DFT results

| crystal | case | method | remark | E(reacted glass) + E(gas-phase by-product) − E(pristine glass) − E(gas-phase reactant) [eV] |
|---|---|---|---|---|
| hydrogenated amorphous silicon carbide (SiC:H) with 42% H (modelled as Si40C44H60) | reaction Si-CH3 + H2S → Si-SH + CH4 of one molecule with one Si-CH3 bond, at one 1.87 Å bond picked for a low transition state, with the attacked Si bonded to 1 H and 3 C, and the leaving C to 3 H and 1 Si at angles of 107°, 112° and 114° to the bond | PBE0-D3(BJ) on r2SCAN+rVV10 geometries | the same calculation in r2SCAN+rVV10 missed its lab check on reaction energies; the glass is a bond-switching model | -0.85 |